DFT results

Compound; Space group; System; Method; Result
Cu4AgSn; F-43m; -; r²SCAN; V/N 14.2 Å^3/atom
Fe8Co7Pd; Pm-3m; (110) surface; r²SCAN; surface energy per unit area 2.43 J/m^2
HfNb2Cu; P42/mmc; -; r²SCAN; "mass per unit volume 10.21 g/cm^3; formation energy with respect to competing phases 154 meV per atom; cohesion energy 5.72 eV/atom; DOS(EF) 0.99 per eV per atom"
Ba3Bi4O12; Im-3; -; PBEsol; V/N 16.4 Å^3/atom
SrIr2As2; P4/nmm; (101)-oriented surface; r²SCAN; surface energy per unit area 0.84 J/m^2
FeCo6Ga5; Cmmm; -; r²SCAN; "site magnetic moment (max.) 3.06 μB; μ0M 0.00 T; magnitude of the spin polarization at the Fermi level 0.00 %; FM stabilisation energy against the most favourable competing order -15 meV per magnetic atom"
Hg2Zn3S5; C2; bands: hse06, direction: fastest, kelvin: 300, field: 100, length: 50; ensemble Monte Carlo (on r2SCAN's valleys corrected by HSE06); "average electron velocity over the first 50 nm at 100 kV/cm 2.57 10⁷ cm/s; electron mobility parallel to the electric field (Monte Carlo) 500 cm²/(V s)"
CaSnTe2; P4/nmm; (001)-oriented surface; r2SCAN+rVV10; surface energy per unit area 0.33 J/m^2